{"compound": "monoclinic HfO2", "space_group": "P2_1/c", "system": "Ba_{Hf}–W_{Hf} pair, charge 0, atom: Ba with 8 O at 2.37 to 3.26 Å, part of the defect", "method": "r²SCAN ΔSCF", "remark": "such values missed their lab check, which had only other elements", "Ba 3d core-level binding energy shift relative to substitutional Ba on the Hf site in charge state -2 [eV]": 0.67, "initial-state term of ΔEB(Ba 3d) (reference: Ba on the Hf site, defect charge -2) [eV]": 0.67, "Ba 3d XPS shift due to final-state effects (referenced to barium substituting for hafnium in the -2 charge state) [eV]": 0.00}